Simulation summary

| compound | space group | theory | formation energy [eV per atom] |
|---|---|---|---|
| K6MgSi8 | I-42m | r²SCAN | 0.00 |
| rhombohedral B6S | R-3m | r2SCAN+rVV10 | -0.28 |